Relaxed structures from a DFT study of interstitial Zn at the perfect screw dislocation in Si (Fd-3m)

They can include metastable forms and reference structures, such as a clean host or a free molecule. Learned potentials proposed many of the starting structures, and made any amorphous part.

The defect in the dipole's cell (Si576Zn, charge +2), relaxed in r2SCAN:
577
Lattice="20.3435 -18.8596 1.9249 19.8426 18.8596 -1.9245 0 0 15.3992" pbc="T T T"
Si 28.891 9.818 -0.958
Si 13.287 8.962 -0.687
Si 26.656 9.082 -0.735
Si 13.28 6.607 -0.625
Si 15.505 9.772 -0.551
Si 24.412 13.011 -0.575
Si 17.761 5.879 -0.461
Si 24.434 5.95 -0.541
Si 19.978 6.687 -0.453
Si 19.973 9.044 -0.493
Si 22.194 9.848 -0.536
Si 15.507 12.129 -0.518
Si 22.189 12.206 -0.483
Si 17.725 12.933 -0.443
Si 17.786 3.525 -0.322
Si 17.704 15.288 -0.311
Si 19.914 16.105 -0.291
Si 13.566 -0.453 0.048
Si 15.73 0.366 -0.03
Si 39.064 0.387 0.01
Si 19.852 18.457 -0.044
Si 5.596 0.44 0.08
Si 28.799 0.544 0.258
Si 13.499 -2.811 0.358
Si 5.487 2.784 0.358
Si 34.53 3.471 0.387
Si 26.893 -2.697 0.489
Si 32.311 2.649 0.507
Si 11.315 -3.702 0.643
Si 7.718 3.505 0.608
Si 11.306 -6.02 0.718
Si 7.712 5.879 0.704
Si 29.154 -6.68 0.846
Si 30.021 6.678 0.843
Si 29.147 -9.045 0.923
Si 30.023 9.036 0.92
Si 9.054 -6.683 1.043
Si 9.93 9.009 0.974
Si 9.927 6.646 1.052
Si 31.366 -5.907 1.191
Si 27.768 3.708 1.236
Si 27.768 6.025 1.167
Si 12.164 9.756 1.194
Si 25.546 9.853 1.239
Si 31.363 -3.533 1.289
Si 12.202 2.677 1.349
Si 14.409 5.844 1.347
Si 25.545 12.217 1.301
Si 6.763 -2.664 1.378
Si 16.63 6.647 1.439
Si 23.32 6.715 1.403
Si 16.627 9.003 1.39
Si 23.318 9.072 1.373
Si 18.847 9.807 1.432
Si 14.386 12.911 1.396
Si 4.545 -3.486 1.501
Si 33.592 -2.802 1.536
Si 25.561 2.891 1.513
Si 14.422 3.487 1.492
Si 21.101 5.912 1.479
Si 18.84 12.163 1.477
Si 21.057 12.97 1.465
Si 10.283 -0.55 1.602
Si 18.909 2.741 1.636
Si 21.118 3.555 1.61
Si 21.03 15.323 1.606
Si 33.478 -0.458 1.809
Si 25.495 0.541 1.785
Si 23.321 -0.356 1.901
Si 2.199 0.416 1.906
Si 12.402 0.354 1.883
Si 18.979 0.391 1.902
Si 35.703 0.361 1.91
Si 16.774 -0.429 1.953
Si 6.676 -0.339 2.027
Si 19.159 -16.122 2.18
Si 21.37 -15.307 2.201
Si 21.159 -3.575 2.213
Si 16.821 -2.782 2.185
Si 23.366 -2.771 2.216
Si 21.347 -12.953 2.332
Si 19.074 -6.71 2.339
Si 14.611 -3.589 2.289
Si 35.657 2.704 2.264
Si 4.362 3.572 2.284
Si 16.882 -12.223 2.372
Si 23.567 -12.153 2.409
Si 16.871 -9.865 2.424
Si 23.565 -9.795 2.441
Si 19.093 -9.066 2.382
Si 14.63 -5.944 2.42
Si 21.299 -5.922 2.35
Zn 25.622 -1.946 2.437
Si 14.658 -13.025 2.462
Si 25.799 -6.643 2.513
Si 10.152 -2.773 2.51
Si 12.415 -9.088 2.622
Si 25.788 -8.998 2.578
Si 12.415 -6.74 2.63
Si 28.085 -3.528 2.63
Si 31.16 3.482 2.551
Si 28.036 -5.891 2.719
Si 8.813 2.866 2.655
Si 31.152 5.848 2.693
Si 28.842 0.568 2.768
Si 8.71 0.561 2.931
Si 28.893 9.831 2.899
Si 7.934 -5.865 3.035
Si 11.06 5.846 3.045
Si 32.516 -6.754 3.112
Si 28.908 2.874 3.079
Si 26.662 9.079 3.144
Si 7.945 -3.497 3.155
Si 30.28 -2.769 3.245
Si 11.061 3.48 3.184
Si 13.283 6.633 3.232
Si 26.662 6.722 3.156
Si 13.28 8.995 3.169
Si 24.436 5.949 3.329
Si 15.506 9.78 3.3
Si 22.191 9.842 3.312
Si 15.501 12.136 3.333
Si 24.409 13.001 3.264
Si 17.755 5.872 3.386
Si 19.974 6.68 3.395
Si 19.97 9.037 3.355
Si 22.187 12.199 3.363
Si 17.719 12.941 3.409
Si 34.72 -3.593 3.452
Si 3.395 -2.717 3.482
Si 15.56 2.699 3.474
Si 17.775 3.516 3.524
Si 24.445 3.595 3.464
Si 17.697 15.297 3.543
Si 36.93 -2.785 3.553
Si 22.239 2.773 3.552
Si 19.907 16.109 3.564
Si 3.242 -0.378 3.821
Si 36.877 -0.432 3.784
Si 26.829 -0.285 3.755
Si 15.601 0.357 3.829
Si 22.281 0.42 3.833
Si 39.083 0.385 3.834
Si 19.833 18.459 3.83
Si 13.376 -0.459 3.93
Si 20.09 -0.398 3.855
Si 5.407 0.435 3.899
Si 32.505 0.359 3.857
Si 22.495 -16.094 4.1
Si 18.032 -15.346 4.138
Si 17.925 -3.575 4.13
Si 20.129 -2.747 4.129
Si 30.387 -0.548 4.147
Si 13.485 -2.803 4.209
Si 5.473 2.793 4.21
Si 34.522 3.488 4.25
Si 18.006 -12.989 4.277
Si 24.688 -12.934 4.336
Si 20.228 -12.184 4.267
Si 20.218 -9.826 4.31
Si 15.749 -6.73 4.333
Si 22.432 -6.666 4.307
Si 17.967 -5.929 4.26
Si 24.638 -3.53 4.291
Si 13.54 -12.244 4.434
Si 15.755 -9.087 4.365
Si 22.443 -9.026 4.352
Si 24.669 -5.891 4.4
Si 32.3 2.682 4.39
Si 26.912 -12.156 4.507
Si 13.536 -9.89 4.5
Si 26.915 -9.802 4.522
Si 11.254 -3.526 4.458
Si 26.93 -2.708 4.469
Si 7.658 3.682 4.495
Si 11.265 -5.9 4.554
Si 7.671 6.001 4.571
Si 29.163 -6.701 4.707
Si 30.021 6.653 4.685
Si 29.146 -9.058 4.773
Si 9.936 9.017 4.829
Si 30.019 9.016 4.763
Si 9.049 -6.666 4.902
Si 9.924 6.66 4.899
Si 31.411 -6.028 5.024
Si 27.805 5.888 5.031
Si 31.435 -3.71 5.112
Si 27.817 3.512 5.13
Si 12.163 9.772 5.072
Si 25.531 9.876 5.087
Si 6.772 -2.696 5.198
Si 12.212 2.648 5.227
Si 14.409 5.832 5.194
Si 16.627 9 5.239
Si 23.311 9.075 5.224
Si 25.531 12.229 5.154
Si 4.551 -3.502 5.338
Si 14.43 3.47 5.346
Si 21.096 5.909 5.327
Si 16.63 6.642 5.29
Si 23.31 6.719 5.257
Si 18.848 9.807 5.28
Si 18.844 12.165 5.322
Si 14.388 12.912 5.256
Si 21.063 12.974 5.312
Si 33.613 -2.811 5.385
Si 25.585 2.794 5.378
Si 8.69 0.53 5.451
Si 18.902 2.741 5.481
Si 21.113 3.552 5.459
Si 21.04 15.33 5.451
Si 33.668 -0.453 5.693
Si 6.571 -0.373 5.732
Si 18.961 0.39 5.731
Si 25.668 0.448 5.686
Si 16.773 -0.434 5.756
Si 23.45 -0.37 5.756
Si 2.196 0.414 5.805
Si 35.833 0.363 5.767
Si 12.298 0.323 5.877
Si 19.166 -16.125 6.025
Si 21.378 -15.316 6.047
Si 16.811 -2.784 6.032
Si 14.604 -3.596 6.136
Si 21.278 -3.538 6.068
Si 23.487 -2.703 6.127
Si 35.677 2.702 6.106
Si 4.358 3.571 6.14
Si 21.353 -12.96 6.181
Si 16.884 -12.213 6.225
Si 19.098 -9.054 6.235
Si 19.087 -6.698 6.193
Si 21.308 -5.893 6.208
Si 14.661 -13.015 6.324
Si 23.573 -12.16 6.258
Si 16.876 -9.856 6.276
Si 23.565 -9.804 6.292
Si 14.627 -5.95 6.261
Si 12.407 -9.09 6.444
Si 25.794 -9.032 6.427
Si 12.404 -6.733 6.431
Si 25.792 -6.671 6.374
Si 8.822 2.752 6.362
Si 31.128 3.484 6.434
Si 28.066 -3.552 6.505
Si 10.161 -2.883 6.504
Si 28.022 -5.911 6.567
Si 31.137 5.853 6.553
Si 30.366 -0.578 6.669
Si 28.891 9.816 6.742
Si 10.265 -0.578 6.781
Si 7.917 -5.861 6.894
Si 11.043 5.842 6.888
Si 32.511 -6.733 7.013
Si 7.914 -3.496 7.033
Si 30.299 -2.884 6.959
Si 11.029 3.475 7.006
Si 26.654 6.728 6.956
Si 13.287 8.963 7.014
Si 26.656 9.077 6.964
Si 28.921 2.759 7.076
Si 13.28 6.608 7.076
Si 15.505 9.772 7.15
Si 24.412 13.011 7.125
Si 17.761 5.879 7.239
Si 24.439 5.932 7.163
Si 19.979 6.684 7.247
Si 19.973 9.042 7.205
Si 22.193 9.85 7.164
Si 15.507 12.129 7.183
Si 22.188 12.208 7.216
Si 34.719 -3.594 7.311
Si 3.414 -2.719 7.324
Si 15.578 2.707 7.332
Si 24.448 3.575 7.295
Si 17.724 12.934 7.257
Si 36.926 -2.783 7.415
Si 22.236 2.771 7.398
Si 17.787 3.525 7.379
Si 17.704 15.289 7.391
Si 19.913 16.106 7.41
Si 32.402 0.326 7.564
Si 22.278 0.419 7.637
Si 13.567 -0.453 7.747
Si 3.372 -0.376 7.679
Si 20.074 -0.402 7.682
Si 26.675 -0.374 7.713
Si 36.876 -0.433 7.683
Si 15.731 0.366 7.67
Si 39.064 0.387 7.708
Si 19.852 18.458 7.655
Si 5.596 0.44 7.779
Si 22.489 -16.092 7.961
Si 18.044 -15.339 7.983
Si 17.936 -3.567 7.972
Si 20.146 -2.751 7.953
Si 28.789 0.537 7.987
Si 18.013 -12.985 8.123
Si 20.232 -12.182 8.113
Si 17.961 -5.923 8.107
Si 24.645 -3.513 8.096
Si 13.498 -2.812 8.06
Si 5.486 2.784 8.058
Si 34.53 3.472 8.088
Si 24.69 -12.933 8.196
Si 20.221 -9.827 8.157
Si 15.75 -9.083 8.215
Si 22.443 -9.027 8.201
Si 15.742 -6.726 8.183
Si 22.435 -6.67 8.153
Si 24.656 -5.871 8.246
Si 32.311 2.651 8.21
Si 13.527 -12.23 8.287
Si 13.522 -9.866 8.348
Si 11.314 -3.703 8.343
Si 26.862 -2.696 8.269
Si 7.718 3.504 8.308
Si 26.906 -12.138 8.408
Si 26.912 -9.788 8.402
Si 11.305 -6.021 8.418
Si 7.712 5.878 8.405
Si 30.017 6.673 8.543
Si 29.149 -9.052 8.627
Si 29.157 -6.691 8.559
Si 30.022 9.032 8.619
Si 9.053 -6.685 8.743
Si 9.931 9.007 8.678
Si 9.927 6.645 8.755
Si 31.368 -5.909 8.892
Si 27.753 3.691 8.94
Si 27.765 6.01 8.867
Si 12.165 9.755 8.896
Si 25.546 9.852 8.937
Si 31.377 -3.535 9
Si 12.203 2.677 9.049
Si 14.409 5.845 9.047
Si 25.545 12.217 9
Si 6.762 -2.663 9.077
Si 16.63 6.647 9.139
Si 23.322 6.713 9.099
Si 16.627 9.003 9.09
Si 23.318 9.07 9.069
Si 18.847 9.807 9.131
Si 14.385 12.91 9.098
Si 4.544 -3.485 9.2
Si 33.601 -2.802 9.24
Si 25.568 2.801 9.223
Si 14.422 3.487 9.192
Si 21.103 5.908 9.178
Si 18.84 12.162 9.176
Si 21.056 12.971 9.164
Si 10.284 -0.55 9.302
Si 18.912 2.738 9.336
Si 21.121 3.552 9.31
Si 21.029 15.324 9.306
Si 33.482 -0.458 9.51
Si 25.495 0.443 9.534
Si 23.335 -0.381 9.612
Si 2.198 0.417 9.606
Si 12.403 0.354 9.582
Si 18.981 0.388 9.602
Si 35.705 0.361 9.609
Si 16.776 -0.431 9.652
Si 6.676 -0.339 9.727
Si 19.159 -16.121 9.879
Si 21.37 -15.307 9.901
Si 21.272 -3.543 9.907
Si 16.826 -2.784 9.884
Si 23.481 -2.723 9.948
Si 21.348 -12.953 10.032
Si 19.084 -6.704 10.038
Si 21.302 -5.897 10.049
Si 14.615 -3.59 9.989
Si 35.659 2.705 9.963
Si 4.362 3.572 9.984
Si 16.882 -12.221 10.072
Si 23.566 -12.152 10.108
Si 16.873 -9.863 10.123
Si 23.566 -9.795 10.141
Si 19.095 -9.06 10.081
Si 14.629 -5.944 10.119
Si 14.659 -13.025 10.162
Si 25.792 -6.635 10.215
Si 10.152 -2.773 10.21
Si 12.414 -9.09 10.321
Si 25.785 -8.99 10.279
Si 12.414 -6.742 10.329
Si 28.051 -3.504 10.299
Si 31.159 3.485 10.252
Si 28.028 -5.871 10.411
Si 8.813 2.865 10.355
Si 31.154 5.85 10.392
Si 28.809 0.565 10.505
Si 8.71 0.56 10.631
Si 28.893 9.832 10.598
Si 7.934 -5.865 10.734
Si 11.06 5.845 10.746
Si 32.516 -6.754 10.814
Si 28.911 2.872 10.777
Si 26.663 9.079 10.842
Si 7.944 -3.497 10.854
Si 30.257 -2.772 10.931
Si 11.061 3.48 10.884
Si 13.284 6.633 10.932
Si 26.662 6.722 10.851
Si 13.281 8.994 10.87
Si 24.438 5.944 11.021
Si 15.506 9.779 11.001
Si 22.191 9.843 11.008
Si 15.501 12.135 11.034
Si 24.409 13.001 10.963
Si 24.45 3.59 11.142
Si 17.755 5.872 11.085
Si 19.974 6.68 11.093
Si 19.971 9.036 11.053
Si 22.187 12.199 11.061
Si 17.719 12.941 11.109
Si 34.72 -3.594 11.157
Si 3.395 -2.717 11.182
Si 15.561 2.699 11.173
Si 17.776 3.516 11.222
Si 17.698 15.297 11.244
Si 36.93 -2.784 11.257
Si 22.242 2.776 11.254
Si 19.908 16.109 11.265
Si 26.773 -0.335 11.399
Si 3.242 -0.377 11.521
Si 36.878 -0.431 11.484
Si 15.602 0.357 11.527
Si 22.281 0.425 11.516
Si 39.084 0.385 11.534
Si 19.833 18.458 11.531
Si 13.377 -0.459 11.629
Si 20.096 -0.401 11.554
Si 5.407 0.436 11.598
Si 32.507 0.359 11.555
Si 22.495 -16.094 11.8
Si 18.033 -15.345 11.838
Si 17.944 -3.572 11.823
Si 20.153 -2.752 11.798
Si 30.389 -0.548 11.827
Si 24.635 -3.496 11.93
Si 13.486 -2.803 11.906
Si 5.473 2.793 11.909
Si 34.524 3.489 11.949
Si 18.007 -12.989 11.976
Si 24.688 -12.934 12.035
Si 20.228 -12.183 11.966
Si 20.219 -9.825 12.007
Si 22.441 -9.023 12.05
Si 15.751 -6.728 12.031
Si 22.435 -6.664 11.996
Si 17.969 -5.926 11.955
Si 13.541 -12.241 12.133
Si 15.757 -9.084 12.063
Si 24.657 -5.857 12.093
Si 26.846 -2.66 12.054
Si 32.303 2.683 12.085
Si 26.911 -12.156 12.207
Si 13.538 -9.888 12.2
Si 26.912 -9.801 12.219
Si 11.255 -3.526 12.157
Si 7.658 3.682 12.194
Si 11.265 -5.9 12.253
Si 7.671 6.001 12.269
Si 29.155 -6.693 12.395
Si 30.022 6.657 12.383
Si 29.141 -9.052 12.471
Si 9.934 9.021 12.525
Si 30.02 9.02 12.462
Si 9.049 -6.665 12.601
Si 9.923 6.662 12.598
Si 31.405 -6.026 12.724
Si 27.806 5.895 12.729
Si 31.416 -3.708 12.798
Si 27.815 3.522 12.819
Si 12.162 9.773 12.772
Si 25.531 9.878 12.785
Si 6.772 -2.696 12.898
Si 12.213 2.647 12.927
Si 14.409 5.831 12.894
Si 23.309 6.723 12.945
Si 16.628 9 12.939
Si 23.311 9.077 12.92
Si 25.531 12.23 12.853
Si 4.551 -3.502 13.037
Si 14.431 3.469 13.045
Si 21.095 5.915 13.027
Si 16.63 6.641 12.989
Si 18.849 9.807 12.979
Si 18.845 12.164 13.022
Si 14.386 12.912 12.956
Si 21.064 12.972 13.011
Si 33.6 -2.811 13.085
Si 25.582 2.808 13.064
Si 8.69 0.53 13.151
Si 18.902 2.742 13.18
Si 21.112 3.56 13.153
Si 21.042 15.329 13.151
Si 25.68 0.466 13.328
Si 33.669 -0.452 13.389
Si 6.571 -0.373 13.432
Si 23.461 -0.361 13.438
Si 18.962 0.391 13.423
Si 16.773 -0.433 13.456
Si 2.197 0.414 13.505
Si 35.833 0.362 13.468
Si 12.299 0.323 13.576
Si 19.167 -16.125 13.724
Si 21.378 -15.316 13.747
Si 16.815 -2.783 13.72
Si 14.606 -3.595 13.833
Si 21.277 -3.537 13.755
Si 23.485 -2.702 13.78
Si 35.678 2.702 13.805
Si 4.358 3.572 13.84
Si 21.353 -12.96 13.88
Si 16.885 -12.212 13.924
Si 19.099 -9.053 13.932
Si 19.088 -6.697 13.889
Si 21.308 -5.892 13.897
Si 14.663 -13.014 14.022
Si 23.573 -12.159 13.957
Si 16.876 -9.856 13.975
Si 23.564 -9.803 13.988
Si 14.629 -5.949 13.959
Si 12.408 -9.088 14.142
Si 25.792 -9.027 14.122
Si 12.406 -6.732 14.13
Si 25.787 -6.665 14.052
Si 28.044 -3.529 14.06
Si 8.822 2.752 14.061
Si 31.132 3.487 14.128
Si 10.162 -2.883 14.203
Si 28.013 -5.89 14.253
Si 30.372 -0.578 14.343
Si 31.137 5.856 14.25
Si 10.265 -0.578 14.481
Si 7.918 -5.86 14.593
Si 30.27 -2.879 14.644
Si 11.043 5.842 14.586
Si 32.508 -6.732 14.71
Si 7.915 -3.496 14.733
Si 11.029 3.475 14.705
Si 26.654 6.735 14.653
Si 28.921 2.772 14.765
Si 34.712 -3.594 15.008
Si 3.416 -2.719 15.024
Si 15.577 2.707 15.031
Si 24.436 3.6 14.967
Si 36.922 -2.783 15.115
Si 22.231 2.783 15.095
Si 32.401 0.325 15.26
Si 22.279 0.428 15.305
Si 3.372 -0.376 15.379
Si 20.071 -0.394 15.381
Si 36.875 -0.434 15.383
Si 26.674 -0.336 15.367
Si 20.127 -2.746 15.626
Si 22.489 -16.092 15.661
Si 18.044 -15.339 15.682
Si 17.921 -3.569 15.669
Si 18.014 -12.985 15.823
Si 20.232 -12.181 15.812
Si 22.432 -6.669 15.843
Si 17.961 -5.925 15.803
Si 24.611 -3.533 15.753
Si 24.69 -12.933 15.894
Si 20.221 -9.826 15.855
Si 15.751 -9.083 15.914
Si 22.444 -9.027 15.899
Si 15.741 -6.726 15.883
Si 24.663 -5.889 15.942
Si 13.528 -12.229 15.985
Si 13.522 -9.865 16.047
Si 26.906 -12.136 16.105
Si 26.912 -9.786 16.095
